DFT results

Bi<sub>2</sub>InSbTe<sub>6</sub> (Pm, no. 6), 2D sheet, layer count 1; PBE+D3(BJ); ΔH<sub>f</sub>: -0.11 eV per atom
Sb<sub>6</sub>SSe<sub>2</sub>Te<sub>6</sub> (Cm, no. 8), 2D sheet, layer count 1; SevenNet-l3i5+D3(BJ) (machine-learned potential); cleavage energy E<sub>cl</sub>: 0.45 J m-2
AuPb2Sn2 (Aea2), (100) surface, 13.9 Å film; GGA-PBEsol; surface energy γ: 0.66 J m-2
zinc blende gallium(III) arsenide, (110) slab, 18.1 Å thick film; PW91 (remark: doubtful: it includes the strain energy of another functional's geometry); surface energy γ: 0.61 J m-2; vs experiment: surface energy 0.76 J/m² (single crystal, (110) face, double cantilever beam)